Simulation summary

a-InZnO (In:Zn = 1:3), metal with a share of the trapped electrons at an O vacancy holding one H (charge -1; with two electrons trapped on metals) / LAK ΔSCF on r2SCAN geometries (remark: not checked against measurements; a learned potential made the glass; most sites may ionize in a larger cell; some sites aren't minima in HSE06; some sites include a lasting rearrangement of the glass; most sites are probably less stable than at charge +1) / 1σ spread of the In 3d core-level binding-energy shift over 21 sites where that atom is In: 0.22 eV / 1σ spread of the Zn 2p core-level binding-energy shift over 25 sites where that atom is Zn: 0.23 eV